With LAK on r2SCAN geometries, we obtain for an O atom (bonded to 3 In and 2 Zn; 2.69 Å from the defect) at an O vacancy holding one H (charge +1; as H on metal; the missing O was bonded to 2 In and 2 Zn; nearest metals Zn at 1.9 Å, In at 2.0 Å, Zn at 2.3 Å, In at 2.4 Å and Zn at 3.3 Å) in amorphous oxide of In and Zn in the atomic ratio 1:2 (remark: such values missed their lab check; a learned potential made the glass) a ¹⁷O quadrupole coupling C_Q (eQV_zz/h) of 2.08 MHz.